With LDA, we obtain for CoGeH3 [Cmcm] (at 4 GPa) a cell volume per atom of 7.5 Å³/atom. Calculations on a two-dimensional crystal of WReS2Se2 with PBE (remark: doubtful) yield a conduction band minimum below the vacuum level of 3.86 eV.